Calculated properties

When Sc5O6 (C2/m) is calculated with r2SCAN, the shear modulus is 106 GPa and the Young's modulus is 262 GPa.
When Sc₆Rh₇Al₁₆ (Fm-3m, no. 225) is calculated with r2SCAN, the magnetic moment is 0.00 μB per atom.